Formula & Symmetry & Theory & Remark & ΔH$_{mix}$ relative to Fe$_5$Ni$_6$Ga (C2/m) and Fe$_5$Ir$_6$Ga (C2/m) [meV atom⁻¹] \\
\hline
Fe$_5$Ni$_4$Ir$_2$Ga & P1 & HSE06 & doubtful: it includes the strain energy of another functional's geometry & -38.97 \\